DFT results

[ωB97M-V//r2SCAN+rVV10] hydroxylated monoclinic HfO2(-111) surface with 2.3 terminal and 2.3 bridging OH groups per nm², reaction RuCp2 → Ru(C5H5)* + C5H5* (RuCp2 = bis(cyclopentadienyl)ruthenium), 1.31 nm² cell (remark: r2SCAN+rVV10 missed its lab check on barriers; the adsorbed and transition states count from slightly different forms of the surface): activation energy Ea referenced to the adsorbed state = 2.16 eV
[r2SCAN+rVV10] bare TiN(100) slab, reaction [CH3O3S]* + MoCl5 → Cl* + [CH3O3S]MoCl4* at a full inhibitor layer of methanesulfonic acid (bound by MeSO3H → CH3SO3* + ½ H2; 5.6 per nm²), less one molecule per cell,, 1.78 nm² cell (remark: not checked against measurements; from a constrained structure, not a true saddle; the adsorbed precursor is ionized, so this holds only at about one per cell): activation energy Ea referenced to the adsorbed state = 4.13 eV
[HSE06-D3(BJ)//r2SCAN+rVV10] amorphous Al2O3 with 7.2 OH per nm² after the reaction O-H* + CoCp2 → O-Co(C5H5)* + CpH, reaction Co(C5H5)* + H2 → CoH(C5H5)* + H* (with that H on an atom that held the fragment), 1.11 nm² cell (remark: not checked against measurements; includes a rearrangement of the surface; one patch of a glass that a learned potential made; the precursor's own reaction is doubtful; the reference surface isn't in its lowest form; the slab has a lower form): activation energy Ea referenced to the adsorbed state = 0.31 eV
[r2SCAN+rVV10] dried amorphous SiO2 surface exposing strained Si sites (free OH density 1.4 nm⁻²), reaction O-H* + Hf(MeCp)2Me(OMe) → O-Hf(MeCp)2(OMe)* + CH4 (Hf(MeCp)2Me(OMe) = methoxo(methyl)bis(methylcyclopentadienyl)hafnium), 1.45 nm² cell (remark: this method missed its lab check on barriers; one patch of a glass that a learned potential made; the slab has a lower form): activation energy Ea referenced to the adsorbed state = 1.78 eV, apparent barrier (transition state vs. separated reactants) = -0.39 eV